DFT results

Calculations on CrSr2O4 [P21/c] with r2SCAN+U yield a hole effective mass at 5 degrees from the crystallographic a direction of 6.8 m_0, a m*h,b of 8.4 m_0 and a hole mass 5° off the ab-plane normal of 11 m_0.
Calculations on Ga2ScTlBr6 [R3] with HSE06 yield a computed VBM–CBM gap of 2.94 eV.
Calculations on Bi3Sr6As [P21/c] with r2SCAN+rVV10 yield an energy separation ΔE to the next valence band of 0.00 eV.
Calculations on CoTi6P2 [P-62m] with r2SCAN yield a heat of formation of -0.84 eV per atom.